NaTaO3 perovskite, (111) film at -2% biaxial strain, space group P21/c by PBEsol (remark: not checked against measurements) → strain energy E_strain relative to the zero-stress cell 33.8 meV per formula unit, avg. in-plane stress (tensile +, compressive −) -5.0 GPa
Ruddlesden-Popper Ba4Zr3O10, (001) film at -2% biaxial strain, space group Cmce by r2SCAN+rVV10 (remark: not checked against measurements; the Ruddlesden-Popper cell can't hold tilts that may lower it) → strain energy E_strain relative to the zero-stress cell 197.7 meV per formula unit, avg. in-plane stress (tensile +, compressive −) -5.7 GPa
KTaO3 perovskite, (110) film at 0% biaxial strain, space group Pm-3m by r2SCAN+rVV10 (remark: not checked against measurements) → strain energy E_strain relative to the zero-stress cell -0.1 meV per formula unit, avg. in-plane stress (tensile +, compressive −) 0.0 GPa
Ruddlesden–Popper (RP) compound Sr4Hf3O10, (001) film at -2% biaxial strain, space group P21/c by PBEsol (remark: not checked against measurements; the Ruddlesden-Popper cell can't hold tilts that may lower it) → strain energy E_strain relative to the zero-stress cell 140.6 meV per formula unit, avg. in-plane stress (tensile +, compressive −) -3.5 GPa